1. BaIrPtS4O2 (C2, monoclinic): LDA DOS near EF (about ±0.4 eV) 0.682 states/eV per atom
2. CaLaPd5As2 (P4/mmm, tetragonal), v_Pd^0 (12-fold site), 36-atom host supercell: HSE06 DOS near EF (about ±0.4 eV) 0.288 states/eV per atom
3. Y2Rh3Cu (R-3m, rhombohedral), v_Y^0, 24-atom host supercell: rev-vdW-DF2 (remark: doubtful: the average over energy may be far from the value at the Fermi level itself, and can even change the other way) DOS near EF (about ±0.4 eV) 0.816 states/eV per atom
4. BaAlGe (P-6m2, hexagonal), Ge_Al^0, 24-atom host supercell: r2SCAN DOS near EF (about ±0.4 eV) 0.456 states/eV per atom
5. Mg4Pd5Au4 (C2/m), Hg substituting for Au (site 1 of 2), 12.5% Hg: HSE06 DOS near EF (about ±0.4 eV) 0.279 states/eV per atom
6. Sc5As4Se (Immm), neutral Sc vacancy (site 2 of 3), 30-atom cell: r²SCAN+D3(BJ) DOS near EF (about ±0.4 eV) 0.139 states/eV per atom
7. TaWS2Te2 (P-6m2), Nb substituting for Ta, 25% Nb: OFR2 (remark: doubtful: the cells may differ in a second way, such as a distortion that only some of them made, so their differences needn't come from the stated change) DOS near EF (about ±0.4 eV) 0.567 states/eV per atom
8. TiPt4Pd3Si8 (Pm, monoclinic): HSE06 DOS near EF (about ±0.4 eV) 0.278 states/eV per atom